Q: What does r²SCAN give for Ni<sub>2</sub>Pd<sub>4</sub>CuAg(103) (P4/mmm)?
A: The E<sub>surf</sub> is 1.55 J/m².

Task: estimate the r²SCAN result for the (111) surface of MnPd4Ag (P4/mmm).
Answer: work function φ 4.55 eV

Q: What does r²SCAN give for Fe<sub>4</sub>Os (Fmmm)?
A: The shear modulus of elasticity is 62 GPa and the E-modulus is 170 GPa.

Q: What does r2SCAN+rVV10 give for ZnIn2SnSb4 (P4/mmm)?
A: The formation enthalpy is 0.06 eV/atom.

Task: estimate the r²SCAN result for CoVWN<sub>4</sub> (Ima2).
Answer: cell volume per atom 10.7 Å3/atom

Q: What does r2SCAN+U give for titanium(III) oxide (Cc)?
A: The bulk modulus B<sub>0</sub> is 127 GPa.
Experiment gives Ti2O3 (R-3c) a bulk modulus of 207.6 GPa (adiabatic).

Task: estimate the r²SCAN result for LiCoPd<sub>2</sub> (P-6m2).
Answer: formation enthalpy -0.11 eV/atom

Task: estimate the r²SCAN result for Fe<sub>2</sub>Pd<sub>3</sub>Pt<sub>3</sub> (R-3m).
Answer: formation enthalpy -0.24 eV/atom